Calculated properties

Task: estimate the EAM (force field) result for Ta4W3 (I4/mmm).
Answer: bulk modulus B<sub>0</sub> 233 GPa

Q: What does BEEF-vdW give for Al<sub>2</sub>ScPd<sub>3</sub> (P4/mmm) (remark: without LO-TO splitting)?
A: The ω<sub>max</sub>(Γ) is 279 cm-1.

Q: What does rSCAN give for VWCo<sub>2</sub>Sb<sub>2</sub> (P-4m2)?
A: The calculated band-gap energy is 0.00 eV.

Task: estimate the M06-SX result for Ni2In3 (P-3m1) (+1.6% uniaxial strain along [11-20]).
Answer: calculated band-gap energy 0.00 eV